Calculated properties

Crystal, Theory, Remark, 298 K reaction enthalpy [kJ/mol]
gas-phase abstraction pathway from RhH(CO)₄ + Cl to Rh(CO)₄ + HCl, PW6B95-D3(BJ)//ωB97X-D3(BJ), the same calculation in ωB97M-V missed its lab check on transition metals' reaction enthalpies, -155.9
reaction of MoCl₄F with HF to form MoCl₃F₂ and HCl in the gas phase, CCSD(T)//ωB97X-D3(BJ), the same calculation in ωB97M-V missed its lab check on transition metals' reaction enthalpies, -1.0